According to GAM, calcium at the indium position (Ca<sub>In</sub>) in rock-salt indium(III) phosphide (substituted fraction x = 1/16) has a substitution energy of -1.62 eV.

According to GGA-PBEsol, a neutral zinc vacancy (V<sub>Zn</sub>) in ZnMoTa<sub>2</sub> [P4/mmm, no. 123] (cell size N<sub>atoms</sub> = 32) has a density of states within about 0.4 eV of the Fermi level of 0.556 states/eV per atom.

At the r²SCAN level, a neutral Si vacancy in YbRh2Si2 [I4/mmm] (25-atom cell) shows a mean outward shift of the defect site's first shell of neighbours of 0.024 Å and a largest shift of a host atom of 0.072 Å.

According to DFT-LDA, Sb substituting for Te in ZrNbSe2Te2 [P2/m] (1 in 8) has a density of states within about 0.4 eV of the Fermi level of 0.555 states/eV per atom.

According to MS-PBEl, a neutral phosphorus-on-antimony antisite defect (P<sub>Sb</sub>) in Sc<sub>2</sub>Ca<sub>2</sub>Sb<sub>2</sub>P [I4/mmm, no. 139] (35-atom supercell, elemental reference states) (remark: doubtful: it includes the strain energy of another functional's geometry) has a formation energy of 0.09 eV.

At the GGA-PBEsol level, Mn<sub>3</sub>Li<sub>2</sub>Te<sub>4</sub> [Cm, no. 8] shows a mean distance from Li to its 6 nearest neighbours of 3.000 Å.

At the HSE level, a neutral palladium vacancy (V<sub>Pd</sub>) (site 1 of 5) in AgPd<sub>12</sub>Y<sub>3</sub> [P4/mmm, no. 123] (cell size N<sub>atoms</sub> = 32) shows a density of states within about 0.4 eV of the Fermi level of 0.395 states/eV per atom.

At the r2SCAN+SOC level, the (100) face of SnRh<sub>2</sub>Ti [I4/mmm, no. 139] (slab thickness = 4.1 Å) shows a work function of 4.45 eV.

At the HSE level, a slab cut parallel to the (0001) plane of Sn<sub>3</sub>In (around 11 angstroms thick, outermost indium swapped out for aluminum) shows a work function of 4.15 eV.

At the r²SCAN level, germanium at the silicon position (Ge<sub>Si</sub>) in chalcopyrite zinc silicon diarsenide (substituted fraction x = 1/8) shows a lattice constant a of 5.621 Å, a lattice constant c of 10.95 Å, a mean distance from the doped site to its 4 nearest neighbours of 2.432 Å and a change in volume per atom of 0.617 %.

At the HSE level, Zn<sub>4</sub>CaSr<sub>5</sub> [P4/mmm, no. 123] shows a density of states within about 0.2 eV of the Fermi level of 0.708 states/eV per atom.

At the DFT-LDA level, the (11-20) face of BiCdSb [P3m1, no. 156] (slab thickness = 10.6 Å) (remark: doubtful: it includes the strain energy of another functional's geometry) shows a surface energy of 0.55 J/m2.

According to rev-vdW-DF2, a neutral Sb vacancy in Hf5Co2Sb [Fmmm] (32-atom cell, from the pure elements) (remark: doubtful: it includes the strain energy of another functional's geometry) has a formation energy of 3.93 eV.

At the GGA-PBEsol level, a (100) film of ScFeSi (about 10 Å thick (on the ordered crystal's own axes), with Ni for the outermost Fe) (remark: doubtful) shows a spin polarisation near the Fermi level of -7.95 %.

At the PET-OMat-S (machine-learned potential) level, VCaRbI<sub>5</sub>Cl [P1, no. 1] shows a shear modulus (Hill average) of 3.66 GPa, a Young's modulus (Hill average) of 9.73 GPa, a highest zone-centre vibration of the computed cell of 252.9 cm⁻¹, an energy of mixing from RbCaVCl6 and RbCaVI6 in the P312 structure of -0.458 meV/atom, a Poisson's ratio (Hill average) of 0.329 and a longitudinal speed of sound in a polycrystal of 1.998 km/s.

According to HSE, the (110) face of PtSnO<sub>4</sub> [I4<sub>1</sub>md, no. 109] (slab thickness = 9.3 Å) has a surface energy of 1.67 J/m2.

According to r²SCAN, NiK<sub>4</sub>O<sub>4</sub> [C2/m, no. 12] has a volume of 17.5 Å³/atom.

At the BEEF-vdW level, the (0001) surface of MnFe2Ni2 [R-3m] (4.0 Å film) shows a density of states within about 0.2 eV of the Fermi level of 1.356 states/eV per atom, a spin polarisation near the Fermi level of -79.34 % and a largest spin moment on one atom of 3.573 μB.

According to r²SCAN, tin at the arsenic position (Sn<sub>As</sub>) in RuAsP [P2/m, no. 10] (substituted fraction x = 1/8) has a lattice constant a of 5.339 Å, a lattice constant b of 2.963 Å, a lattice constant c of 6.086 Å, a mean distance from the doped site to its 4 nearest neighbours of 2.561 Å and a change in volume per atom of 1.989 %.

At the DFT-LDA level, Ga6Al4As5P3Sb2 [C2] (remark: doubtful: it includes the strain energy of another functional's geometry) shows an energy of mixing from Ga3Al2P4Sb and Ga3Al2As4Sb in the Imm2 structure of 3.298 meV/atom.

At the PET-OMat-S (machine-learned potential) level, MoNi<sub>2</sub>Ge<sub>3</sub> [Pmc2<sub>1</sub>, no. 26] shows a formation energy of -0.22 eV/atom.

According to HSE, the (100) face of CuPtCo [I4mm, no. 107] (slab thickness = 4.0 Å) (remark: doubtful: it includes the strain energy of another functional's geometry) has a surface energy of 1.81 J/m2.

According to HSEsol, a neutral gold vacancy (V<sub>Au</sub>) in SnCu<sub>2</sub>Au<sub>2</sub> [P4/mbm, no. 127] (cell size N<sub>atoms</sub> = 30) has a density of states within about 0.4 eV of the Fermi level of 0.233 states/eV per atom.

At the GGA-PBEsol level, FeLaSrBaO<sub>6</sub> [F-43m, no. 216] (remark: not the ground state) shows a magnetic moment of 0.30 μB/atom.

At the rVV10 level, a two-dimensional crystal of VZrSe<sub>4</sub> [P2/m, no. 10] (2-layer slab) shows a magnetic moment of 0.18 μB/atom.

At the HSE level, the (11-20) face of Ga<sub>2</sub>Pd<sub>2</sub>LaBa [P-3m1, no. 164] (slab thickness = 6.8 Å) shows a density of states within about 0.2 eV of the Fermi level of 0.514 states/eV per atom.

According to optB88-vdW, PtNb<sub>13</sub>B<sub>14</sub> [C2, no. 5] has a density of states within about 0.4 eV of the Fermi level of 0.322 states/eV per atom.

At the SOGGA level, the (110) face of CoU [I2<sub>1</sub>3, no. 199] (slab thickness = 4.4 Å) (remark: doubtful: it includes the strain energy of another functional's geometry) shows a surface energy of 2.42 J/m2.

According to MACE-MPA-0 (machine-learned potential), Sn<sub>2</sub>IrCoMg<sub>2</sub> [P-4m2, no. 115] has a bulk modulus of 74 GPa.

According to HSEsol, VTa<sub>17</sub>N<sub>18</sub> [R3m, no. 160] has a density of states within about 0.4 eV of the Fermi level of 0.029 states/eV per atom.

According to PET-OMat-S (machine-learned potential), Mg3CdHg4Se8 [C2] (remark: doubtful: it relaxed to a cell whose proportions differ from the given one's by over 8%) has a shear modulus (Hill average) of 7.85 GPa, a Young's modulus (Hill average) of 19.56 GPa, a highest zone-centre vibration of the computed cell of 298.2 cm⁻¹, a Poisson's ratio (Hill average) of 0.246, a longitudinal speed of sound in a polycrystal of 1.983 km/s and a transverse speed of sound in a polycrystal of 1.151 km/s.

At the rMS-RPBEl level, RaSb<sub>2</sub>O<sub>6</sub> [P-31m, no. 162] (remark: doubtful) shows a hole mass (harmonic mean over directions) of 1.841 m_e.